First-principles data

We ran r2SCAN + spin-orbit coupling on TiTl$_3$Sb$_3$S$_8$ (R$\bar{3}$m) and found that its valence-band spin-splitting energy is 0.00 meV, its spin-splitting parameter α of the valence band is 0.00 eV Å, its SOC-induced conduction-band spin splitting is 0.00 meV and its spin-splitting parameter α of the conduction band is 0.00 eV Å.
When C13H15IO4 (P1) is calculated with r2SCAN + spin-orbit coupling, the valence-band spin-splitting energy is 9 meV, the spin-splitting parameter α of the valence band is 0.06 eV Å, the SOC-induced conduction-band spin splitting is 0.00 meV and the spin-splitting parameter α of the conduction band is 0.08 eV Å.